According to optB88-vdW//r2SCAN+rVV10, the reaction [C4H9S]* + Si(NCO)4 → NCO* + [C4H9S]Si(NCO)3 at a full inhibitor layer of butanethiol (bound by BuSH → C4H9S* + ½ H2; 6.1 per nm²), less one molecule per cell, on bare Cu(111) (1.48 nm² cell) (remark: not checked against measurements) has a transition-state energy relative to the separated reactants of 1.20 eV, an activation barrier from the adsorbed state of 2.15 eV, a reaction energy from the separated reactants to the adsorbed products of -0.10 eV and a ΔE_rxn (separated reactants → separated products) of 1.04 eV.

According to rev-vdW-DF2//r2SCAN+rVV10, the reaction MoCl5 → MoCl4* + Cl* at a full inhibitor layer of 1,2-ethanedithiol (bound by ethanedithiol → C2H5S2* + ½ H2; 3.4 per nm²), less one molecule per cell, on bare W(110) (1.48 nm² cell) (remark: not checked against measurements; an unconfirmed saddle; other bonds change too; the inhibitors move aside, over an unknown barrier) has a transition-state energy relative to the separated reactants of -5.09 eV, an activation barrier from the adsorbed state of 0.13 eV and a ΔE_TS, inhibited minus uninhibited surface, each at its best site of 1.05 eV.

At the r2SCAN+rVV10 level, the reaction Ru(tmm)(CO)3 → Ru(tmm)(CO)2* + CO* (Ru(tmm)(CO)3 = tricarbonyl(trimethylenemethane)ruthenium) at a full inhibitor layer of butylphosphonic acid (bound by BuPO3H2 → PC4H10O3* + ½ H2; 4.8 per nm²), less one molecule per cell, on Pt(111) (clean surface) (1.67 nm² cell) (remark: not checked against measurements; the reference layer relaxed to a lower form; the top may be a constrained point on the way into the layer) shows a transition-state energy relative to the separated reactants of 0.97 eV and a ΔE_TS, inhibited minus uninhibited surface, each at its best site of 4.67 eV.

According to optB88-vdW//r2SCAN+rVV10, the reaction GaCl3 → GaCl2* + Cl* at a full inhibitor layer of butanethiol (bound by BuSH → C4H9S* + ½ H2; 5.6 per nm²), less one molecule per cell, on bare TiN(100) (1.78 nm² cell) (remark: not checked against measurements; from a constrained structure, not a true saddle; other bonds change too; the reference layer relaxed to a lower form; the top may be a constrained point on the way into the layer) has a transition-state energy relative to the separated reactants of -0.07 eV and a ΔE_TS, inhibited minus uninhibited surface, each at its best site of 2.99 eV.